First-principles data

1. ScHf4N5 (space group C2/m, No. 12), phosphorus-for-nitrogen substitution (P_{N}) (site 1 of 3), 1 in 15: MACE-MPA-0 (machine-learned potential) energy of substitution 2.39 eV
2. Mg4ZrNb3N8 (space group R-3m), W substituting for Nb, 1 in 6: r²SCAN+SOC (remark: doubtful: it includes the strain energy of another functional's geometry) energy of substitution 2.08 eV
3. Co3PdNi4 (space group Pmm2), Ga substituting for Co (next to 6 Co, 2 Ni and 4 Pd), 1 in 12: r²SCAN energy of substitution -0.83 eV
4. Pd5AgSi (space group P4/mmm, No. 123), magnesium-for-silver substitution (Mg_{Ag}), 1 in 4: MS1 (remark: doubtful: it includes the strain energy of another functional's geometry) energy of substitution -1.91 eV
5. Pt5AlSi (space group P4/mmm, No. 123), gallium-for-aluminum substitution (Ga_{Al}), 1 in 4: GGA-PBEsol energy of substitution 1.10 eV
6. SrHOBr (space group C2/m, No. 12), sulfur-for-oxygen substitution (S_{O}), 1 in 8: SevenNet-0 (machine-learned potential) energy of substitution 2.90 eV
7. Mo3Te4 (space group R-3), Cr substituting for Mo, 1 in 12: HSE06 energy of substitution 1.37 eV
8. NiAgCu2In8 (space group C222, No. 21), cobalt-for-copper substitution (Co_{Cu}) (next to 8 In and 2 Ni), 1 in 6: r²SCAN energy of substitution 0.36 eV
9. CaIn5O8 (space group F-43m, No. 216), lead-for-indium substitution (Pb_{In}) (4-fold site), 1 in 20: PET-MAD-S 1.6 (machine-learned potential) energy of substitution -0.64 eV
10. Cu2SnTe3 (space group Imm2, No. 44), mercury-for-copper substitution (Hg_{Cu}), 1 in 10: LDA (remark: doubtful: it includes the strain energy of another functional's geometry) energy of substitution 0.33 eV
11. LaHfNO2 (space group I212121, No. 24), sulfur-for-nitrogen substitution (S_{N}), 1 in 6: r²SCAN (remark: doubtful) energy of substitution 1.71 eV
12. Ti2TlC (space group P63/mmc), Si substituting for C, 1 in 8: r²SCAN energy of substitution 3.11 eV
13. GaSH (space group P1), P substituting for S (site 1 of 2), 1 in 8: PET-OMat-S+D3(BJ) (machine-learned potential) energy of substitution 1.75 eV
14. A15 Ti3Au, molybdenum-for-titanium substitution (Mo_{Ti}), 1 in 24: GGA-PBEsol energy of substitution 0.23 eV
15. Au5Ag (space group P4/mmm, No. 123), magnesium-for-silver substitution (Mg_{Ag}), 1 in 4: r²SCAN+rVV10 energy of substitution -1.11 eV
16. Ca2Pt3PdGe4 (space group C222), Sb substituting for Ge (site 2 of 3), 1 in 12: GGA-PBEsol energy of substitution 0.49 eV
17. wolframite-type MgWO4 (space group P2/c, No. 13), sulfur-for-oxygen substitution (S_{O}) (next to 1 W), 1 in 16: HSE06 energy of substitution 4.31 eV
18. Ti2In (space group I4/mmm, No. 139), zirconium-for-titanium substitution (Zr_{Ti}), 1 in 18: mBEEF (remark: doubtful: it includes the strain energy of another functional's geometry) energy of substitution 0.12 eV
19. Sr3Au2Al7 (space group C2/m), Hg substituting for Al (7-fold site), 1 in 21: r²SCAN energy of substitution 0.14 eV
20. chalcopyrite CuAlS2, chromium-for-copper substitution (Cr_{Cu}), 1 in 10: r²SCAN energy of substitution 0.41 eV
21. LaRuFeSi2 (space group I-4m2), Zr substituting for La, 1 in 5: HSE06 (remark: doubtful: it includes the strain energy of another functional's geometry) energy of substitution 0.73 eV
22. SrIr2As2 (space group I4/mmm), Al substituting for As, 1 in 10: PET-MAD-S 1.6 (machine-learned potential) energy of substitution -0.53 eV
23. Y5Se5S2 (space group C2/m, No. 12), tellurium-for-sulfur substitution (Te_{S}), 1 in 6: mBEEF (remark: doubtful: it includes the strain energy of another functional's geometry) energy of substitution 1.68 eV
24. Sc3Rh2In3 (space group P-62m, No. 189), iridium-for-rhodium substitution (Ir_{Rh}), 1 in 6: LDA (remark: doubtful: it includes the strain energy of another functional's geometry) energy of substitution 0.05 eV
25. Ag3Cu2Al2 (space group R3m), Ni substituting for Cu (next to 6 Ag and 6 Cu), 1 in 8: MACE-MPA-0 (machine-learned potential) energy of substitution 0.32 eV
26. MgNiZn11 (space group P-1, No. 2), gallium-for-zinc substitution (Ga_{Zn}) (next to 10 Zn), 1 in 22: HSE06 energy of substitution 0.24 eV
27. trirutile-type NiTa2O6, titanium-for-nickel substitution (Ti_{Ni}), 1 in 4: MS-B86bl (remark: doubtful: it includes the strain energy of another functional's geometry) energy of substitution -3.47 eV
28. Cd4SSeTe2 (space group Amm2, No. 38), bromine-for-selenium substitution (Br_{Se}), 1 in 4: r²SCAN+SOC (remark: doubtful: it includes the strain energy of another functional's geometry) energy of substitution 0.62 eV
29. half-Heusler TiPtGe (space group F-43m, No. 216), rhenium-for-germanium substitution (Re_{Ge}), 1 in 8: GGA-PBEsol energy of substitution 4.85 eV
30. ScNi4As2 (space group P42/mnm, No. 136), zirconium-for-scandium substitution (Zr_{Sc}), 1 in 4: HSE06 (remark: doubtful: it includes the strain energy of another functional's geometry) energy of substitution 0.14 eV
31. Bi2Sn3As6 (space group Cm, No. 8), indium-for-tin substitution (In_{Sn}) (site 1 of 3), 1 in 9: LDA (remark: doubtful: it includes the strain energy of another functional's geometry) energy of substitution -0.15 eV
32. Sr2Pd4ZnP3 (space group C222), Au substituting for Pd (site 1 of 3), 1 in 12: r²SCAN+SOC (remark: doubtful: it includes the strain energy of another functional's geometry) energy of substitution 0.72 eV